Computed values

r²SCAN+rVV10 gives IrTe2S6 (C2/m, monoclinic) a mean atoms-in-molecules (AIM) charge on Ir of 0.64 e, a mean atoms-in-molecules (AIM) charge on Te of 1.20 e and a mean atoms-in-molecules (AIM) charge on S of -0.51 e.
r²SCAN+rVV10 gives Na2Cu(C5O5)2·6H2O (P-1) a mean atoms-in-molecules (AIM) charge on Na of 0.90 e, a mean atoms-in-molecules (AIM) charge on Cu of 1.28 e, a mean atoms-in-molecules (AIM) charge on H of 0.63 e, a mean atoms-in-molecules (AIM) charge on C of 0.90 e and a mean atoms-in-molecules (AIM) charge on O of -1.23 e.
r2SCAN predicts that TaAsO4 (Pnna, orthorhombic) has a mean atoms-in-molecules (AIM) charge on Ta of 3.06 e, a mean atoms-in-molecules (AIM) charge on As of 1.86 e and a mean atoms-in-molecules (AIM) charge on O of -1.23 e.
r2SCAN predicts that palladium(II) metaarsenate (P-31m, trigonal) has a mean atoms-in-molecules (AIM) charge on Pd of 1.24 e, a mean atoms-in-molecules (AIM) charge on As of 2.87 e and a mean atoms-in-molecules (AIM) charge on O of -1.16 e.
r2SCAN gives PdPtCuSn (F-43m) a mean atoms-in-molecules (AIM) charge on Pd of -0.37 e, a mean atoms-in-molecules (AIM) charge on Pt of -0.87 e, a mean atoms-in-molecules (AIM) charge on Cu of 0.30 e and a mean atoms-in-molecules (AIM) charge on Sn of 0.94 e.
r2SCAN gives SrRh3Sb2 (C2/m, monoclinic) a mean atoms-in-molecules (AIM) charge on Sr of 1.38 e, a mean atoms-in-molecules (AIM) charge on Rh of -0.54 e and a mean atoms-in-molecules (AIM) charge on Sb of 0.12 e.
r2SCAN predicts that Hf2MnGa6 (C2/m) has a mean atoms-in-molecules (AIM) charge on Hf of 1.43 e, a mean atoms-in-molecules (AIM) charge on Mn of 0.14 e and a mean atoms-in-molecules (AIM) charge on Ga of -0.50 e.
r2SCAN predicts that LaAl2B28 (P1, triclinic) has a mean atoms-in-molecules (AIM) charge on La of 1.69 e, a mean atoms-in-molecules (AIM) charge on Al of 2.18 e and a mean atoms-in-molecules (AIM) charge on B of -0.22 e.
r²SCAN+rVV10 gives FrBiS2 (R-3m, rhombohedral) a mean atoms-in-molecules (AIM) charge on Fr of 0.79 e, a mean atoms-in-molecules (AIM) charge on Bi of 1.38 e and a mean atoms-in-molecules (AIM) charge on S of -1.09 e.
r2SCAN predicts that LiYbGaF6 (P-31c, trigonal) has a mean atoms-in-molecules (AIM) charge on Li of 0.92 e, a mean atoms-in-molecules (AIM) charge on Yb of 1.77 e, a mean atoms-in-molecules (AIM) charge on Ga of 2.17 e and a mean atoms-in-molecules (AIM) charge on F of -0.81 e.
r2SCAN gives FrRu(SO4)2 (C2/m) a mean atoms-in-molecules (AIM) charge on Fr of 0.95 e, a mean atoms-in-molecules (AIM) charge on Ru of 1.73 e, a mean atoms-in-molecules (AIM) charge on S of 4.06 e and a mean atoms-in-molecules (AIM) charge on O of -1.35 e.
r2SCAN gives Ba5GaAl5 (P-6m2, hexagonal) a mean atoms-in-molecules (AIM) charge on Ba of 1.03 e, a mean atoms-in-molecules (AIM) charge on Ga of -1.82 e and a mean atoms-in-molecules (AIM) charge on Al of -0.66 e.
r2SCAN gives BaAg3Zn2 (Cmcm, orthorhombic) a mean atoms-in-molecules (AIM) charge on Ba of 1.26 e, a mean atoms-in-molecules (AIM) charge on Ag of -0.48 e and a mean atoms-in-molecules (AIM) charge on Zn of 0.08 e.
r²SCAN+rVV10 predicts that C15H10KNO5 (P21) has a mean atoms-in-molecules (AIM) charge on K of 0.89 e, a mean atoms-in-molecules (AIM) charge on C of 0.35 e, a mean atoms-in-molecules (AIM) charge on O of -1.25 e, a mean atoms-in-molecules (AIM) charge on N of -1.24 e and a mean atoms-in-molecules (AIM) charge on H of 0.13 e.
r²SCAN+U predicts that MnV4O12 (P1, triclinic) has a mean atoms-in-molecules (AIM) charge on Mn of 2.01 e, a mean atoms-in-molecules (AIM) charge on V of 2.35 e and a mean atoms-in-molecules (AIM) charge on O of -0.95 e.
r2SCAN predicts that TlHgZrF7 (Cmcm, orthorhombic) has a mean atoms-in-molecules (AIM) charge on Tl of 0.93 e, a mean atoms-in-molecules (AIM) charge on Hg of 1.41 e, a mean atoms-in-molecules (AIM) charge on Zr of 2.88 e and a mean atoms-in-molecules (AIM) charge on F of -0.74 e.